Formula & Space group & Case & Functional & Remark & Result \\
\hline
TaMn4Cr & Amm2 & - & PBEsol & - & total magnetic moment per atom 0.46 μB per atom \\
Au2Cu & Pnma & (010) surface, 8.0 Å film & PBEsol & - & surface energy σ 1.30 J/m2 \\
AgGaS₂ & Pmn2₁, No. 31 & (100) surface plane, 5.8 Å film & HSE06 & - & VBM depth below vacuum 6.53 eV \\
BaAl4 & I4/mmm & Cd substituting for Al (5-fold site), under -1.5% of biaxial strain in the (001) plane, 1 in 20 & PET-MAD-S 1.6 (machine-learned potential) & - & energy of substitution 0.12 eV \\
Cs₂KCuF₆ double perovskite & - & - & LDA & - & max. atomic spin moment m_s 1.032 μB \\
Sc₄C₂Bi & R3̄m, No. 166 & - & HISS & - & density of states within about 0.4 eV of the Fermi energy 0.402 states/eV per atom \\
CdSb₆S₈I₄ & P1̄, No. 2 & neutral Sb vacancy defect (Vac_Sb) (site 3 of 3), 38-atom cell, from the pure elements & PBEsol & doubtful: this method may have relaxed the cell to another structure than the given one & formation enthalpy 3.44 eV \\
Pt₄Ni₃Cu₉ & Amm2, No. 38 & neutral Pt vacancy defect (Vac_Pt) (next to 10 Cu and 2 Ni), 32-atom cell & r2SCAN & - & density of states within about 0.4 eV of the Fermi energy 0.598 states/eV per atom; electron spin polarization in an energy window around E_F -39.41 %; max. atomic spin moment m_s 0.828 μB \\